DFT results

Formula  Symmetry  Method  Result
HgCdAsBr  Pmma  r2SCAN+rVV10, averaged at 300 K  avg. m$_h$* 0.51 mₑ
orthorhombic Bi1 Br3  Cmcm, #63  r2SCAN+D4, averaged at 300 K  avg. m$_h$* 0.38 mₑ
trigonal Cd2 Mg1 P2  P-3m1, #164  r2SCAN, averaged at 300 K  avg. m$_h$* 0.54 mₑ
rhombohedral Mg2 O6 Pb1 Sn1  R3, #146  a calculation of effective masses (r2SCAN on HSE06's structure, without spin-orbit coupling)  avg. m$_h$* 2.95 mₑ; conduction-band density of states effective mass 0.32 mₑ; electron effective mass in the lightest direction 0.33 mₑ; effective electron mass m$_n$* in the direction of largest mass 0.34 mₑ; splitting between the lowest and next conduction bands at the conduction band minimum 3.50 eV; DOS effective mass m$_d$* for holes 9.90 mₑ
GaTeI  Pnnm  r2SCAN+rVV10, averaged at 300 K  avg. m$_h$* 0.89 mₑ
rhombohedral Cr1 In1 O3  R-3, #148  r2SCAN+U+rVV10, averaged at 300 K  avg. m$_h$* 2.36 mₑ
monoclinic As1 H1 Si1  P2$_1$/m, #11  r2SCAN+rVV10, averaged at 300 K  avg. m$_h$* 0.49 mₑ
chalcopyrite BeSiAs$_2$  I-42d, #122  a calculation of effective masses (r2SCAN on HSE06's structure, without spin-orbit coupling)  avg. m$_h$* 0.36 mₑ; conduction-band density of states effective mass 1.03 mₑ; electron effective mass in the lightest direction 0.30 mₑ; effective electron mass m$_n$* in the direction of largest mass 0.37 mₑ; splitting between the lowest and next conduction bands at the conduction band minimum 0.22 eV; DOS effective mass m$_d$* for holes 1.09 mₑ
tetragonal H2 K1 Se2 Tl1  I4/m, #87  r2SCAN, averaged at 300 K  avg. m$_h$* 0.85 mₑ
kesterite Ag$_2$ZnSnS$_4$  -  r2SCAN+rVV10, averaged at 300 K  avg. m$_h$* 0.76 mₑ
monoclinic Br1 In1 Sb2 Se4  C2/m, #12  r2SCAN+rVV10, averaged at 300 K  avg. m$_h$* 0.80 mₑ
monoclinic I1 Rh1 Te1  C2/m, #12  r2SCAN+rVV10, averaged at 300 K  avg. m$_h$* 1.30 mₑ
PbBrF  P4/nmm  r2SCAN, averaged at 300 K  avg. m$_h$* 1.09 mₑ
tetragonal Br1 Cr1 S1  I4$_1$md, #109  r2SCAN+rVV10, averaged at 300 K  avg. m$_h$* 2.69 mₑ
tetragonal La2 Pb1 Se4  I-42d, #122  a calculation of effective masses (r2SCAN on HSE06's structure, without spin-orbit coupling)  avg. m$_h$* 1.60 mₑ; conduction-band density of states effective mass 0.84 mₑ; electron effective mass in the lightest direction 0.31 mₑ; effective electron mass m$_n$* in the direction of largest mass 0.80 mₑ; splitting between the lowest and next conduction bands at the conduction band minimum 0.61 eV; DOS effective mass m$_d$* for holes 6.05 mₑ
orthorhombic As1 P2 Rb2  Fmmm, #69  r2SCAN, averaged at 300 K  avg. m$_h$* 0.84 mₑ